Computed values

the aqueous cleavage of the Si-N bond of Si(CH3)(NH2)2-NHSiH3 (a cluster model of SiCN) by H3PO4 with H3O⁺ (3 further explicit waters, etchant at 1 mol/L, its parts already together, associative path) was studied in ωB97M-V/SMD//B3LYP-D4 (remark: this method missed its lab check; the change with temperature is unreliable; probably overstates the barrier, as another protonated group would leave first; ωB97M-V's Si-N barriers are far below those from measured etch rates), where its Gibbs energy barrier at 80 °C (largest rise from the reactants or any minimum reached first) equals 45.2 kJ/mol, its log10 of the Eyring rate per bond in s⁻¹ (80 °C, 1 mol/L of preassociated etchant) equals 6.2, its Gibbs energy barrier at 160 °C (largest rise from the reactants or any minimum reached first) equals 45.3 kJ/mol and its log10 of the Eyring rate per bond in s⁻¹ (160 °C, 1 mol/L of preassociated etchant) equals 7.5.
Within ωB97M-V/SMD//B3LYP-D4, the wet-etch scission of the Si-N bond in the silicon-rich nitride cluster Si(SiH3)2(NH2)-NHSiH3 by H3PO4 (plus 3 explicit H2O, etchant conc. 1 M, proceeding associatively) (remark: this method missed its lab check; the change with temperature is unreliable; rough, as its top isn't a saddle; ωB97M-V's Si-N barriers are far below those from measured etch rates) is found to have a Gibbs energy barrier at 80 °C (largest rise from the reactants or any minimum reached first) of 29.9 kJ/mol, a log10 of the Eyring rate per bond in s⁻¹ (80 °C, 1 mol/L of etchant) of 8.4, a Gibbs energy barrier at 160 °C (largest rise from the reactants or any minimum reached first) of 45.8 kJ/mol and a log10 of the Eyring rate per bond in s⁻¹ (160 °C, 1 mol/L of etchant) of 7.4.
Within ωB97M-V/SMD//B3LYP-D4, Si–O scission by H2F3⁻(aq) at the Si(OH)2-O linkage of the ring cluster Si(OH)2O(SiH2O)2 representing strained SiO2 (plus 3 explicit H2O, etchant conc. 1 M, proceeding associatively) (remark: this method missed its lab check; the change with temperature is unreliable) is found to have a Gibbs energy barrier at 80 °C (largest rise from the reactants or any minimum reached first) of 64.4 kJ/mol and a log10 of the Eyring rate per bond in s⁻¹ (80 °C, 1 mol/L of etchant) of 3.3.
the Si–H bond-breaking reaction of SiH2(GeH3)–H, a cluster model for SiGe, with NH2O⁻(aq) (plus 3 explicit H2O, etchant conc. 1 M, proceeding associatively) was studied in ωB97M-V/SMD//B3LYP-D4 (remark: this method missed its lab check; the change with temperature is unreliable), where its Gibbs energy barrier at 80 °C (largest rise from the reactants or any minimum reached first) equals 80.5 kJ/mol and its log10 of the Eyring rate per bond in s⁻¹ (80 °C, 1 mol/L of etchant) equals 1.0.
neutral aqueous hydrolysis of Si(OH)2F–OSiH3 (a cluster mimicking SiO2) at the Si–O bond (neat H₂O, associative path, 2 added explicit H₂O) was studied in ωB97M-V/SMD//B3LYP-D4 (remark: this method missed its lab check; the change with temperature is unreliable), where its Gibbs energy barrier at 80 °C (largest rise from the reactants or any minimum reached first) equals 73.1 kJ/mol, its log10 of the Eyring rate per bond in s⁻¹ (80 °C, in pure water) equals 2.0, its Gibbs energy barrier at 160 °C (largest rise from the reactants or any minimum reached first) equals 89.0 kJ/mol and its log10 of the Eyring rate per bond in s⁻¹ (160 °C, in pure water) equals 2.2.
Within ωB97M-V/SMD//B3LYP-D4, the Si-N cleavage reaction in the SiN_x wet etch by aqueous HCl (model cluster Si(NH2)3-N(SiH3)2) (direct reaction with 1 M pre-associated etchant without forming an adduct, 3 extra explicit solvent waters) (remark: this method missed its lab check; the change with temperature is unreliable; another of the molecules may react from a side branch more easily; ωB97M-V's Si-N barriers are far below those from measured etch rates) is found to have a Gibbs energy barrier at 80 °C (largest rise from the reactants or any minimum reached first) of 82.5 kJ/mol and a log10 of the Eyring rate per bond in s⁻¹ (80 °C, 1 mol/L of preassociated etchant) of 0.7.
Within ωB97M-V/SMD//B3LYP-D4, the Ge-Ge bond of the germanium cluster model Ge(OH)3-GeH3 undergoing oxidation by peroxyacetic acid plus HF in aqueous solution (3 extra waters included explicitly, relative to the preassociated etchant at 1 M, multistep oxidation path) (remark: this method missed its lab check; the change with temperature is unreliable; ωB97M-V's barriers for Ge and SiGe are far above those from measured etch rates) is found to have a Gibbs energy barrier at 80 °C (largest rise from the reactants or any minimum reached first) of 106.4 kJ/mol and a log10 of the Eyring rate per bond in s⁻¹ (80 °C, 1 mol/L of preassociated etchant) of -2.9.
Within ωB97M-V/SMD//B3LYP-D4, aqueous acid attack by H3O⁺ on cluster-modeled SiO2 (Si(OSiH3)(OH)2-OSiH3) with hydrolytic Si-O bond rupture (plus 6 explicit H2O, etchant conc. 1 M, proceeding associatively) (remark: this method missed its lab check; the change with temperature is unreliable; probably too high, as the hydronium must stay beside the bond) is found to have a Gibbs energy barrier at 80 °C (largest rise from the reactants or any minimum reached first) of 90.9 kJ/mol, a log10 of the Eyring rate per bond in s⁻¹ (80 °C, 1 mol/L of etchant) of -0.6, a Gibbs energy barrier at 160 °C (largest rise from the reactants or any minimum reached first) of 108.6 kJ/mol and a log10 of the Eyring rate per bond in s⁻¹ (160 °C, 1 mol/L of etchant) of -0.1.
the aqueous cleavage of the Si-H bond of Si(SiH3)3-H (a cluster model of silicon) by HF (6 further explicit waters, etchant at 1 mol/L, associative path) was studied in ωB97M-V/SMD//B3LYP-D4 (remark: this method missed its lab check; the change with temperature is unreliable), where its Gibbs energy barrier at 80 °C (largest rise from the reactants or any minimum reached first) equals 104.7 kJ/mol and its log10 of the Eyring rate per bond in s⁻¹ (80 °C, 1 mol/L of etchant) equals -2.6.
Within ωB97M-V/SMD//B3LYP-D4, the aqueous oxidation of the Ge-Ge bond of Ge(OGeH3)(GeH3)2-GeH3 (a cluster model of germanium under its native oxide) by peracetic acid (3 additional explicit water molecules, 1 M etchant, stepwise oxidation) (remark: this method missed its lab check; the change with temperature is unreliable; probably too high, as this functional overestimates saddles with a long O-O bond; ωB97M-V's barriers for Ge and SiGe are far above those from measured etch rates) is found to have a Gibbs energy barrier at 80 °C (largest rise from the reactants or any minimum reached first) of 114.0 kJ/mol and a log10 of the Eyring rate per bond in s⁻¹ (80 °C, 1 mol/L of etchant) of -4.0.
the breaking of the boron–oxygen bond of B(OH)2–OSi(OH)3, a molecular model of borosilicate glass, by the F⁻ anion in water (plus 4 explicit H2O, etchant conc. 1 M, proceeding associatively) was studied in ωB97M-V/SMD//B3LYP-D4 (remark: this method missed its lab check; the change with temperature is unreliable), where its Gibbs energy barrier at 80 °C (largest rise from the reactants or any minimum reached first) equals 63.8 kJ/mol and its log10 of the Eyring rate per bond in s⁻¹ (80 °C, 1 mol/L of etchant) equals 3.4.